[PBEsol] AsNbP₂Ta₂ (Amm2, orthorhombic): heat of formation = -0.9 eV atom⁻¹
[PBEsol] SrLa3Al8 (P3m1): compression modulus = 65 GPa
[r2SCAN+D3(BJ)] AlGaTe₃ (Cmc2₁, orthorhombic): volume per atom = 29 Å³/atom
[r2SCAN] F₄InLa (C2/c, monoclinic): heat of formation = -3.5 eV atom⁻¹